Computed values

Q: What does r2SCAN give for bcc Mo Σ5 (210)[001] symmetrical tilt grain boundary with Ti impurity (substituting on the most open Mo site, one solute atom per 0.89 nm²) (remark: this method missed its lab check)?
A: The energy change on moving the solute from a substitutional site in bulk Mo to the segregation site is 0.10 eV.

Task: estimate the r2SCAN result for Al at the coincidence interface of Mo(110) with N-terminated TiN(111) (substituting on the most compressed Mo site, one solute atom per 0.98 nm², matched at 14:13 surface cells, rotated by 0.8°, TiN strained by 0.2% and -2.7%) (remark: not checked against measurements; an idealized interface, with no sites tried inside the TiN).
Answer: energy change on moving the solute from a substitutional site in bulk Mo to the segregation site 0.38 eV

Task: estimate the r2SCAN result for Cl at the coincidence interface of Mo(110) with N-terminated wurtzite AlN(000-1) (one solute atom per 0.84 nm², matched at 6:5 surface cells, rotated by 19.5°, AlN strained by 1.4% and -0.6%) (remark: not checked against measurements; an idealized interface, with no sites tried inside the AlN).
Answer: ΔE_seg for the most stable segregation site, bulk Mo substitutional reference (negative = attractive) -2.85 eV